Simulation summary

r²SCAN gives S on C's site next to interstitial H in C in Fd-3m (in its lowest form at each charge) a lowest principal value of the elastic dipole tensor for q = -1, E$_{F}$ = E$_{VBM}$ (positive = expansive) of 14.7 eV, an elastic dipole P$_{mid}$ (intermediate eigenvalue, positive for outward expansion of the crystal), charge -1, E$_{F}$ = VBM of 21.8 eV and a maximum eigenvalue of the elastic dipole tensor P$_{ij}$ for q = -1 and E$_{F}$ = E$_{VBM}$ (positive = expansive) of 62.4 eV.

transition-state theory on r2SCAN+rVV10 with PBEsol's prefactor gives a single tungsten adatom on Ru(0001) whose surface layer is a quarter Ag (remark: not checked against measurements; the program warned about an electronic state; the slab's magnetism may be an artefact; the added element's arrangement is assumed; the prefactor is assumed, and may be tenfold off) an exchange rate per path with a surface atom at 25 °C of 3.7e-27 s⁻¹, an exchange rate per path with a surface atom at 100 °C of 2.4e-19 s⁻¹, an exchange rate per path with a surface atom at 250 °C of 1.9e-10 s⁻¹ and an exchange rate per path with a surface atom at 400 °C of 1.7e-05 s⁻¹.

r2SCAN molecular dynamics gives the recoil ejection of HfBr2 from the surface of amorphous HfO$_{2}$ initially with 6.7 OH per nm², after 6.7 per nm² of the OH were replaced with Br (simulated at 0 K in a 1.19 nm² cell, one trajectory: HfBr$_{2}$ (2 Hf-O and 1 Hf-Br bonds to the surface, Hf 2.07 Å below the highest atom) kicked as a whole along the outward normal with 11.31 eV, the departing fragment being the kicked atoms plus any ligands held on them, less any that have broken away) (remark: may be off, as the trajectory didn't conserve energy well; a learned potential made the glass) an elevation gain of the departing fragment at 191.23 fs of 3.52 Å, an elevation gain of the departing fragment at 227.13 fs of 4.04 Å, an elevation gain of the departing fragment at 262.97 fs of 4.52 Å, an elevation gain of the departing fragment at 307.73 fs of 5.02 Å and an elevation gain of the departing fragment at 363.93 fs of 5.51 Å.

r2SCAN+rVV10 gives a Cl atom (bonded to Zr, and to Ge of the surface) of intact adsorbed ZrCl4 on bare Ge(100), with buckled dimers (p(2×2)) (coverage 0.78 per nm²) a d(Cl–Zr) of 2.51 Å, a Cl(adsorbate)-Ge(surface) bond distance of 2.50 Å and a height h above the top non-H atom of the adsorbate-free slab of 1.6 Å.

r2SCAN on HSE06 geometries predicts that an aluminum–magnesium defect pair (AlSi–MgSi) in 4H-silicon carbide in P6$_{3}$mc, hexagonal (4H polytype, charge 0, spin 3/2, on the hexagonal site of Si and the quasi-cubic site of Si, about Cs symmetry, nucleus: C with 3 Si at 1.86 to 1.87 Å and 1 Mg at 2.12 Å, 3.53 Å from the atom with the most spin) (remark: in a test radical the isotropic part was over 25% off the all-electron value) has an isotropic ¹³C hyperfine coupling constant of 22.5 MHz and an axial component b of the carbon-13 hyperfine tensor (A∥ = a + 2b) of 14.2 MHz.

DD-PBE0 on HSE06 geometries predicts that N on O's site next to N on O's site in rutile SnO2 in P42/mnm (charge 0, spin 1, about C2h symmetry, nucleus: Sn with 6 O at 2.04 to 2.07 Å, 4.71 Å from the atom with the most spin, mean of 2 alike) (remark: the isotropic part lacks core polarization) has a ¹¹⁹Sn isotropic hyperfine parameter of 11.5 MHz and an anisotropic part (A∥ − a)/2 of the ¹¹⁹Sn hyperfine interaction of 0.28 MHz.

r2SCAN ΔSCF on HSE06+D3(BJ) geometries predicts that an O atom (bonded to 3 Hf at 2.11 to 2.18 Å; 2.3 Å from the defect's centre; 6.3 Å into the amorphous HfO2 from the other interface) at an O vacancy (charge +2; 6.2 Å into the amorphous HfO2 from the interface) in a stack of 1L WS$_{2}$ covered by amorphous HfO$_{2}$ (remark: atoms' shifts narrowly missed their lab check; one small model of the interface; includes a wider rearrangement of the stack) has an O 1s core-electron binding energy shift (ΔCEBE), zeroed at the interior average of the amorphous HfO$_{2}$ film without the defect of -0.08 eV.

RPBE predicts that S diffusion along the coincidence interface of Rh(111) with bcc Ta(110) (6:5 surface cells in registry, relative rotation 19.5°, tantalum strained by -0.4% and -2.4%) (remark: the same calculation in r2SCAN missed its lab check; an idealized interface; may depend on the cell's width; metastable, as the host can rebuild around the defect; the defect probably lies lower away from the interface) has a segregation energy referenced to the solute's lowest-energy site in bulk Rh (negative values favor segregation) of -0.89 eV.

r²SCAN gives an N dangling bond (backed by two Si) with added H near the interface of Si3N4 on the polar faces of Al0.25Ga0.75N (5.4 Å into the amorphous Si3N4 from interface 1, the metal face, (0001), of Al0.25Ga0.75N against Si3N4) (remark: one site in one model; this method missed its lab check) a length of the N-H bond, charge 0 of 1.009 Å, a harmonic wavenumber of the N-H stretching vibration for charge state 0 of 3557 1/cm, an anharmonic N-H stretch vibration wavenumber, q = 0 of 3402 1/cm, a harmonic ω(N-D) at charge state 0 of 2599 1/cm and an anharmonic ν(N-D), q = 0 of 2516 1/cm.

r²SCAN predicts that an O vacancy near the interface of SiO2 on Si0.75Ge0.25(001) strained to Si (5.7 Å into the amorphous SiO2 from interface 1, total charge +1, reaction: Si-H-Si → Si-Si + H on a nearby anion) (remark: one path at one site in one model; the products have a lower arrangement; not checked against measurements) has a reverse barrier of 1.42 eV and a reaction energy ΔE$_{r}$ (E$_{FS}$ − E$_{IS}$) of 1.04 eV.

r2SCAN+rVV10 gives CH$_{4}$ adsorbed on low-cristobalite SiO$_{2}$(101) with a surface NH$_{2}$ density of 4.9 nm⁻² (non-dissociative adsorption, θ = 0.61 nm⁻²) (remark: the surface is metastable, as it has a lower form) a min. nonbonded d(C···H), C in adsorbate, H in surface of 2.77 Å and a largest adsorption-induced change in C-H bond length of 0.002 Å.

r²SCAN gives F-43m ZnSe with [Cu_Zn] = 1.4×10²¹ cm⁻³ (6.25% of Zn sites) (periodically repeated neutral dopants, lattice constants fixed at the undoped r2SCAN values, no SOC) (remark: the same calculation in HSE06 missed its lab check) a calculated host band gap change from the same number of free holes alone (jellium countercharge, no dopant atoms) of 0.037 eV, a blue shift of the absorption edge of the undoped host at the same hole concentration in jellium of 0.463 eV, a Drude effective mass of the pure host with as many valence-band holes on a homogeneous negative background of 0.724 m_0 and an unscreened Drude plasma frequency of the pure host with equivalent jellium-compensated hole doping of 1.62 eV.